Calculated properties

Q: What does GGA-PBEsol give for CdIn4P4S (R3m)?
A: The bulk modulus is 65 GPa.